DFT results

Formula; Case; Functional; Remark; Energy of the uncleaved crystal above the bulk monoclinic phase (space group P21/c) [meV per cation]
free-standing ZrO₂ slab (parent phase: polar orthorhombic Pca21, orientation: (001), cation layers: 6); polar axis: c, cell: 1x2 (53 Å²), positive face: F⁻ added, negative face: F replaces O, 1 of each per cell; one-shot HSE06 on r2SCAN+rVV10 orbitals and geometries; not checked against measurements; 62.4
freestanding polar orthorhombic (Pmn2_1) HfO₂ (101) slab with 4 cation layers; hkl for a 3.4 × 5.1 × 3.8 Å cell, adsorbate-free, P+ and P− faces assigned as cut; r2SCAN on r2SCAN+rVV10 geometries; not checked against measurements; 125.0